Computed values

HfSnTe₄ (P2/m, #10) | DFT (LDA) (remark: doubtful: it includes the strain energy of another functional's geometry) | ΔE_f -0.40 eV/atom
Ba₂MgFe₄Si₄ (Cmcm, #63) | DFT-PBE | ΔE_f -0.30 eV/atom
MgInB₂C₂ (Pmm2, #25) | PET-MAD-S 1.6 (machine-learned potential) | ΔE_f 0.31 eV/atom
Li2Nb2O3Se3 (R3) | SevenNet-l3i5 (machine-learned potential) | ΔE_f -1.46 eV/atom
pyrite-type FeTe2 (Pa-3) | rev-vdW-DF2 | ΔE_f -0.19 eV/atom; vs measured: FeTe2 (ε, Pnnm): formation enthalpy = -17.3 kcal/mol (298 K)
Ag2NiSn (Fm-3m) | DFT (LDA) (remark: doubtful: it includes the strain energy of another functional's geometry) | ΔE_f 0.27 eV/atom
Pd₈Ge₃Si (P-6m2, #187) | WC (remark: doubtful: it includes the strain energy of another functional's geometry) | ΔE_f -0.45 eV/atom
TiTaRuAl (Pmmm) | DFT (r2SCAN) (remark: doubtful: it includes the strain energy of another functional's geometry) | ΔE_f -0.39 eV/atom